First-principles data

With DFT (r2SCAN), we obtain for orthorhombic HfScLaO5 (Pna21) a D_calc of 7.44 g/cm³, an energy relative to competing phases of 258 meV/atom and a cohesive energy (E_coh) of 7.16 eV per atom. With DFT (r2SCAN), we obtain for orthorhombic Fe4ZrSi2 (Pnnm) a compression modulus of 149 GPa. Calculations on NaFe3Pt2O9 (P63/mcm) with r²SCAN+U yield an E(trial's own order) − E(lowest order found, collinear or not) of 17.5 meV per magnetic atom, an energy lowering due to spin noncollinearity with the structure frozen of 20.0 meV per magnetic atom, a relative spin angle θ for the closest neighbors that are not collinear of 120 deg, an E(lowest collinear) − E(noncollinear) of 17.5 meV per magnetic atom, a noncoplanar stabilization energy relative to the most stable coplanar or collinear spin configuration of 0.0 meV per magnetic atom and an EFM − E_min (minimum over collinear and non-collinear orders) of 245 meV per magnetic atom. Calculations on tetragonal VMgO2 (I41/amd) with r²SCANh yield a cell volume per atom of 10 Å3/atom. With DFT (r2SCAN), we obtain for orthorhombic Ni4MoP (Pmma) a D_calc of 8.82 g/cm³, an energy relative to competing phases of 77 meV/atom, a cohesive energy (E_coh) of 4.84 eV per atom and a total DOS at the Fermi energy of 0.97 per eV per atom. Calculations on CaIn2Sb2 (R-3m) with PBEsol with spin-orbit coupling yield a signed inversion gap at the PBEsol level (positive if normal, negative if inverted) of -0.41 eV. With hybrid DFT (HSE06), we obtain for monoclinic Fe2GeO5 (P2/m) an enthalpy of formation of -1.7 eV per atom. With DFT (r2SCAN), we obtain for Zr3N (Im-3) (remark: the magnetic order is undecided) a net magnetic moment μ of 0.1 μB per atom. With DFT (r2SCAN), we obtain for hexagonal ZrScSrN3 (P63mc) an enthalpy of formation of -1.7 eV per atom. Calculations on tetragonal Be3ZnO4 (I-42m) with DFT (r2SCAN) yield a net magnetic moment μ of 0.0 μB per atom. With DFT (r2SCAN), we obtain for tetragonal RhCa2O4 (I4/mmm) a D_calc of 4.70 g/cm³, an energy relative to competing phases of 114 meV/atom, a cohesive energy (E_coh) of 5.16 eV per atom and a total DOS at the Fermi energy of 0.26 per eV per atom. Calculations on hexagonal Mg3Ba2Cs3I13 (P63/m) with hybrid DFT (HSE06) yield a theoretical band gap of 4.7 eV. Calculations on Be3Bi2P4 (P2) with r²SCAN+rVV10 yield an enthalpy of formation of -0.2 eV per atom. Calculations on hexagonal HfCuO3 (P63cm) with r²SCAN+U (remark: the magnetic order is undecided) yield a net magnetic moment μ of 0.0 μB per atom. With hybrid DFT (HSE06), we obtain for ScOsO4 (P21212) a theoretical smallest direct gap of 1.77 eV. Calculations on cubic TcCd6O8 (Fm-3m) with DFT (r2SCAN) yield a cell volume per atom of 14 Å3/atom. Calculations on tetragonal AuCu8Ni3Mn4 (P4/mmm) with DFT (r2SCAN) yield an enthalpy of formation of -0.1 eV per atom. With DFT (r2SCAN), we obtain for tetragonal La3BaAs3S (P4/mmm) a cell volume per atom of 31 Å3/atom. Calculations on trigonal Mg3Y2P4 (P-3m1) with r²SCAN+rVV10 yield a D_calc of 3.13 g/cm³, an energy relative to competing phases of 96 meV/atom and a cohesive energy (E_coh) of 4.34 eV per atom. Calculations on La2NI3 (P-1) with vdW-DF-cx yield a D_calc of 5.53 g/cm³. Calculations on Ca3Zn2S5 (Pnma) with DFT (r2SCAN) yield a D_calc of 3.12 g/cm³, an energy relative to competing phases of 76 meV/atom and a cohesive energy (E_coh) of 4.18 eV per atom. Calculations on the orthorhombic HfCuRbS3(130) surface (Cmcm) with DFT (r2SCAN) yield an E_surf of 0.4 J/m^2. Calculations on orthorhombic La2BN3 (Cmcm) with DFT (r2SCAN) yield a cell volume per atom of 14 Å3/atom. With r²SCAN+U, we obtain for monoclinic TiNi3O5 (P21/c) an enthalpy of formation of -1.9 eV per atom.